Calculated properties

Crystal & Space group & System & Functional & Remark & E$_{vac}$ − E$_{VBM}$ [eV] & experiment \\
\hline
AlSiO$_{3}$ & - & thin film exposing the (10-10) face, slab thickness of about 8 Å, indexed in the ordered cell, O atoms nearest the surface replaced with Se & HSE06 & - & 5.55 & - \\
AgK$_{2}$Rb$_{3}$Sb$_{2}$ & R-3m & (11-20) face, 9.1 Å thick film & PBEsol & - & 2.76 & - \\
CaSb$_{2}$O$_{4}$ & C2/m & atomically thin sheet, 1L nanosheet & r2SCAN+D3(BJ) & - & 5.31 & - \\
RbCsHOCl & Cm & (010) face, 8.6 Å thick film & HSE06 & - & 4.89 & - \\
Pt$_{3}$SnS$_{8}$ & - & Pt$_{\mathrm{S}}$[0] center (site 1 of 4) in a sheet, 36-atom simulation cell & r2SCAN & doubtful & 6.47 & - \\
LiYS2 & I41/amd & (100) surface, 10.8 Å film & HSE06 & - & 5.99 & - \\
Ga$_{2}$InP$_{3}$ & C2/m & (100) face, 6.0 Å thick film & LDA & - & 4.87 & - \\
CdS & P42/mnm & (100) surface, 10.6 Å film & HISS & - & 6.89 & CdS (P63mc): ionisation energy 7.21 eV \\
KCO2H & Cmcm & (100) surface, 11.7 Å film & PBEsol & - & 6.80 & - \\
NbSe$_{2}$I$_{2}$ & - & V$_{\mathrm{Se}}$[0] center (site 1 of 2) in a sheet, 30-atom simulation cell & HSE12 & doubtful & 6.06 & - \\
RbSnCl3 & Amm2 & (010) surface, 11.4 Å film & HSE06 & doubtful: the cells may differ in a second way, such as a distortion that only some of them made, so their differences needn't come from the stated change & 5.87 & - \\
InAuTe$_{2}$ & Pccm & atomically thin sheet, 2-layer slab & r2SCAN+rVV10 & - & 5.55 & - \\
Ga$_{4}$SiO$_{8}$ & C2/m & (001) face, 15.1 Å thick film & r2SCAN & - & 6.94 & - \\
AgGe$_{2}$As$_{3}$ & Cc & (010) face, 12.2 Å thick film & vdW-DF-cx & - & 4.73 & - \\
SnGe$_{2}$ & C2/m & (100) face, 9.0 Å slab, dangling bonds saturated with H & r2SCAN & - & 4.88 & - \\
zirconium tungstate & - & S$_{\mathrm{O}}$ center (1-fold site) in a sheet, substitution level 1/24 & HSE06 & doubtful & 8.70 & - \\
Na2Cu2ZrS4 & C2/m & (001) surface, 19.5 Å film & HSE06 & - & 3.24 & - \\
Fr$_{2}$TeS$_{2}$ & Cmc2$_{1}$ & (110) face, 19.2 Å thick film & r2SCAN & - & 3.65 & - \\
Mo$_{2}$STe$_{3}$ & Pmn2$_{1}$ & atomically thin sheet, 2-layer slab & r2SCAN+rVV10 & doubtful & 4.48 & - \\
Zn5S3Se2 & Imm2 & (010) surface, 9.7 Å film & r2SCAN & - & 5.95 & - \\
Mg2HgS3 & Fdd2 & (010) surface, 12.1 Å film & HSE06 & - & 6.89 & - \\
Al$_{2}$CaSe$_{4}$ & I422 & (100) face, 7.4 Å thick film & PBEsol & - & 6.22 & - \\
MnTiO$_{4}$ & P2/c & (001) face, 4.9 Å thick film & HISS & not the ground state & 8.66 & - \\
SnIn$_{2}$S & I-42d & (110) face, 4.4 Å thick film & r2SCAN+D3(BJ)-ATM & - & 4.95 & - \\
Cd$_{4}$NaP$_{3}$ & R-3m & (11-20) face, 10.8 Å thick film & PBEsol+D3(BJ) & - & 4.45 & - \\
AgYSe$_{2}$ & P-3m1 & (11-20) face, 12.1 Å thick film & HSE06 & - & 5.87 & - \\
SnSi$_{6}$C & Cm & (010) face, 3.6 Å thick film & HSE06 & - & 5.06 & - \\
FeTlBr$_{4}$ & Pnna & (001) face, 5.1 Å thick film & HISS & not the ground state & 8.11 & - \\
CsTiSeS2 & P-1 & (100) surface, 21.5 Å film & HSEsol+SOC & - & 5.54 & - \\
AlB$_{2}$N$_{3}$ & - & O$_{\mathrm{N}}$ center in a sheet, 16.7% O doping & WC & doubtful & 3.87 & - \\
ZnKP & - & thin film exposing the (11-20) face, ca. 8 Å thick & PBEsol & - & 3.85 & - \\
KAuSe & Cmcm & (010) surface, 12.2 Å film & r2SCAN & - & 4.51 & - \\